Calculated properties

PbCu$_{2}$WO$_{6}$ (P1, triclinic) / r²SCAN+U+rVV10 / four-phonon contribution to the total scattering rate of heat-carrying phonons at room temperature (BTE, r2SCAN+U) 17.6 % / MFP above which phonons contribute half of κ$_{L}$ at room temperature from the Boltzmann transport equation with r²SCAN+U 6.2 nm
FeOF (P$\bar{6}$m2, hexagonal), temperature: 300, grain: 50 / r²SCAN+U / four-phonon contribution to the total scattering rate of heat-carrying phonons at room temperature (BTE, r2SCAN+U) 12.4 % / MFP above which phonons contribute half of κ$_{L}$ at room temperature from the Boltzmann transport equation with r²SCAN+U 19.2 nm / κ$_{L}$/κ$_{L}$,bulk for 50 nm grains at room temperature (r2SCAN+U) 61 %
Nb$_{2}$V$_{4}$O$_{9}$ (P$\bar{3}$c1, trigonal), temperature: 300, grain: 50 / r²SCAN+U / four-phonon contribution to the total scattering rate of heat-carrying phonons at room temperature (BTE, r2SCAN+U) 5.2 % / MFP above which phonons contribute half of κ$_{L}$ at room temperature from the Boltzmann transport equation with r²SCAN+U 54.5 nm / κ$_{L}$/κ$_{L}$,bulk for 50 nm grains at room temperature (r2SCAN+U) 48 %
NiPd$_{4}$O$_{5}$ (P4$_{2}$/m, tetragonal), temperature: 300 / r²SCAN+U / four-phonon contribution to the total scattering rate of heat-carrying phonons at room temperature (BTE, r2SCAN+U) 10.0 % / MFP above which phonons contribute half of κ$_{L}$ at room temperature from the Boltzmann transport equation with r²SCAN+U 169.0 nm
Ba$_{6}$Ni$_{5}$O$_{15}$ (R32, rhombohedral), temperature: 300 / r²SCAN+U / four-phonon contribution to the total scattering rate of heat-carrying phonons at room temperature (BTE, r2SCAN+U) 6.7 % / MFP above which phonons contribute half of κ$_{L}$ at room temperature from the Boltzmann transport equation with r²SCAN+U 30.7 nm
MnV$_{3}$Cl$_{8}$ (P$\bar{3}$m1, trigonal), temperature: 300 / r²SCAN+U+rVV10 / four-phonon contribution to the total scattering rate of heat-carrying phonons at room temperature (BTE, r2SCAN+U) 10.0 % / MFP above which phonons contribute half of κ$_{L}$ at room temperature from the Boltzmann transport equation with r²SCAN+U 29.2 nm
HfVO$_{3}$ (R3c, rhombohedral), temperature: 300 / r²SCAN+U / four-phonon contribution to the total scattering rate of heat-carrying phonons at room temperature (BTE, r2SCAN+U) 3.0 % / MFP above which phonons contribute half of κ$_{L}$ at room temperature from the Boltzmann transport equation with r²SCAN+U 126.9 nm
Rh$_{2}$WO$_{6}$ (Pbcn, orthorhombic) / r²SCAN+U / four-phonon contribution to the total scattering rate of heat-carrying phonons at room temperature (BTE, r2SCAN+U) 2.0 %
Mg$_{2}$Ni$_{3}$O$_{5}$ (P2$_{1}$/m, monoclinic), temperature: 300 / r²SCAN+U / four-phonon contribution to the total scattering rate of heat-carrying phonons at room temperature (BTE, r2SCAN+U) 4.1 % / MFP above which phonons contribute half of κ$_{L}$ at room temperature from the Boltzmann transport equation with r²SCAN+U 55.3 nm
NiS$_{2}$O$_{6}$F$_{2}$ (P$\bar{3}$, trigonal) / r²SCAN+U+rVV10 / four-phonon contribution to the total scattering rate of heat-carrying phonons at room temperature (BTE, r2SCAN+U) 22.5 % / MFP above which phonons contribute half of κ$_{L}$ at room temperature from the Boltzmann transport equation with r²SCAN+U 14.3 nm
Ba$_{2}$Cu$_{2}$O$_{5}$ (Pna2$_{1}$, orthorhombic) / r²SCAN+U / four-phonon contribution to the total scattering rate of heat-carrying phonons at room temperature (BTE, r2SCAN+U) 6.7 %
langbeinite-type Cs$_{2}$Ni$_{2}$Mo$_{3}$O$_{12}$, temperature: 300 / r²SCAN+U / four-phonon contribution to the total scattering rate of heat-carrying phonons at room temperature (BTE, r2SCAN+U) 24.0 % / MFP above which phonons contribute half of κ$_{L}$ at room temperature from the Boltzmann transport equation with r²SCAN+U 22.2 nm
CdNiPtO4 (P4122), temperature: 300, grain: 50 / r²SCAN+U / four-phonon contribution to the total scattering rate of heat-carrying phonons at room temperature (BTE, r2SCAN+U) 3.7 % / MFP above which phonons contribute half of κ$_{L}$ at room temperature from the Boltzmann transport equation with r²SCAN+U 139.2 nm / κ$_{L}$/κ$_{L}$,bulk for 50 nm grains at room temperature (r2SCAN+U) 33 %
Ni$_{2}$PtGeO$_{6}$ (R3, rhombohedral), temperature: 300 / r²SCAN+U / four-phonon contribution to the total scattering rate of heat-carrying phonons at room temperature (BTE, r2SCAN+U) 2.3 % / MFP above which phonons contribute half of κ$_{L}$ at room temperature from the Boltzmann transport equation with r²SCAN+U 107.5 nm
MoBO4 (I4_1/amd), temperature: 300 / r²SCAN+U / four-phonon contribution to the total scattering rate of heat-carrying phonons at room temperature (BTE, r2SCAN+U) 3.3 % / MFP above which phonons contribute half of κ$_{L}$ at room temperature from the Boltzmann transport equation with r²SCAN+U 115.6 nm
ordered Cd$_{0.5}$Zn$_{0.5}$MnO$_{2}$ (I$\bar{4}$, tetragonal), temperature: 300, grain: 50 / r²SCAN+U / four-phonon contribution to the total scattering rate of heat-carrying phonons at room temperature (BTE, r2SCAN+U) 14.5 % / MFP above which phonons contribute half of κ$_{L}$ at room temperature from the Boltzmann transport equation with r²SCAN+U 45.7 nm / κ$_{L}$/κ$_{L}$,bulk for 50 nm grains at room temperature (r2SCAN+U) 54 %